[r²SCAN+rVV10] Ga2HgSiAs4 (space group I-42m): density = 6.00 g/cm³, cohesive energy = 3.22 eV/atom
[r2SCAN meta-GGA] Re7Os2Pt (space group Amm2): density = 21.47 g/cm³, energy above competing phases = 36 meV/atom, cohesive energy = 7.59 eV/atom, states at Fermi level = 0.67 per eV per atom
[r²SCAN+rVV10] InRbBr2 (space group Pnma): density = 4.10 g/cm³, energy above competing phases = 18 meV/atom, cohesive energy = 2.97 eV/atom
[r2SCAN meta-GGA] Cu3Ni5Mn2Gd2 (space group Cmc21): density = 8.68 g/cm³, energy above competing phases = 19 meV/atom, cohesive energy = 4.37 eV/atom, states at Fermi level = 0.51 per eV per atom
[r2SCAN meta-GGA] PtNiS2 (space group I4122): density = 7.64 g/cm³, energy above competing phases = 36 meV/atom, states at Fermi level = 0.09 per eV per atom
[r2SCAN meta-GGA] π-ErBO3: density = 7.10 g/cm³, energy above competing phases = -62 meV/atom
[r2SCAN meta-GGA] AuAgGeSe3 (space group Cc): density = 6.60 g/cm³, energy above competing phases = 4 meV/atom, cohesive energy = 3.18 eV/atom
[r2SCAN meta-GGA] Sn3Ti8Sr4BaO24 (space group Pmmm): density = 5.55 g/cm³, cohesive energy = 6.15 eV/atom
[r2SCAN meta-GGA] CaPt2Be2 (space group I4/mmm): density = 9.51 g/cm³, energy above competing phases = 84 meV/atom, cohesive energy = 4.96 eV/atom, states at Fermi level = 0.38 per eV per atom
[r²SCAN+U] inverse spinel Mn2NiO4 (space group P4122): density = 5.21 g/cm³, energy above competing phases = -10 meV/atom
[r²SCAN+rVV10] Rb4Hf2O2F10 (space group C2/m): density = 5.41 g/cm³, energy above competing phases = 28 meV/atom, cohesive energy = 5.17 eV/atom
[r²SCAN+U] CaCo6O12 (space group P-1): density = 4.35 g/cm³, energy above competing phases = 87 meV/atom
[HSE06+D3] Cu2S (space group P63/mmc): density = 6.20 g/cm³, energy above competing phases = 112 meV/atom; vs experiment: density 5.8 g/cm³ (hexagonal chalcocite, pycnometric)
[r2SCAN meta-GGA] HoIr3B2 (space group P6/mmm): density = 15.91 g/cm³, energy above competing phases = 3 meV/atom, states at Fermi level = 0.28 per eV per atom
[r²SCAN+rVV10] ZnRu4Ta2Si (space group P4/mmm): density = 12.63 g/cm³, energy above competing phases = -101 meV/atom, cohesive energy = 6.86 eV/atom
[r2SCAN meta-GGA] Al4GaZn3 (space group R-3m): density = 4.97 g/cm³, energy above competing phases = 43 meV/atom, cohesive energy = 2.66 eV/atom, states at Fermi level = 0.35 per eV per atom
[r2SCAN meta-GGA] NbSc2C2Se (space group P-3m1): density = 5.59 g/cm³, energy above competing phases = 23 meV/atom, states at Fermi level = 0.21 per eV per atom
[r2SCAN meta-GGA] OsSb3 (space group Im-3): density = 8.98 g/cm³, energy above competing phases = 62 meV/atom, cohesive energy = 3.92 eV/atom, states at Fermi level = 1.06 per eV per atom
[r²SCAN+rVV10] Ga2InN3 (space group Cmc21): density = 6.53 g/cm³, energy above competing phases = 30 meV/atom, cohesive energy = 4.35 eV/atom
[r2SCAN meta-GGA] Os7V2C (space group P63/mmc): density = 18.57 g/cm³, energy above competing phases = 23 meV/atom, cohesive energy = 7.56 eV/atom, states at Fermi level = 0.55 per eV per atom
[r2SCAN meta-GGA] D022 Ni3Ta (space group I4/mmm): density = 12.35 g/cm³, energy above competing phases = -73 meV/atom, cohesive energy = 5.82 eV/atom, states at Fermi level = 0.36 per eV per atom
[r²SCAN+rVV10] RuN3F2 (space group P-1): density = 3.38 g/cm³, energy above competing phases = -62 meV/atom, cohesive energy = 4.72 eV/atom
[r2SCAN meta-GGA] YBeVO4 (space group Pnma): density = 4.57 g/cm³, energy above competing phases = 39 meV/atom, cohesive energy = 6.58 eV/atom
[r2SCAN meta-GGA] YTlS2 (space group P63/mmc): density = 5.66 g/cm³, energy above competing phases = -34 meV/atom, cohesive energy = 4.75 eV/atom
[r²SCAN+rVV10] Cd2PI (space group Pna21): density = 5.03 g/cm³, energy above competing phases = 5 meV/atom, cohesive energy = 2.27 eV/atom
[r²SCAN+U] VNa2O3 (space group Cmc21): density = 3.29 g/cm³, energy above competing phases = 30 meV/atom
[vdW-DF-cx] TaOBr2 (space group Pmmn): density = 6.50 g/cm³, energy above competing phases = -11 meV/atom
[r2SCAN meta-GGA] AgTaTeO6 (space group Pna21): density = 7.25 g/cm³, energy above competing phases = -27 meV/atom, cohesive energy = 5.05 eV/atom
[r2SCAN meta-GGA] CaC6 (space group P63/mmc): density = 2.58 g/cm³, energy above competing phases = 35 meV/atom, cohesive energy = 6.89 eV/atom, states at Fermi level = 0.21 per eV per atom
[r2SCAN meta-GGA] Sc2Si4O11 (space group C2/c): density = 3.28 g/cm³, energy above competing phases = 28 meV/atom, cohesive energy = 6.67 eV/atom
[rev-vdW-DF2] BiLa2NaSeS (space group R3m): density = 5.31 g/cm³, energy above competing phases = 91 meV/atom
[r2SCAN meta-GGA] Sc3SiS2 (space group Immm): density = 3.36 g/cm³, energy above competing phases = 10 meV/atom, cohesive energy = 5.48 eV/atom, states at Fermi level = 0.29 per eV per atom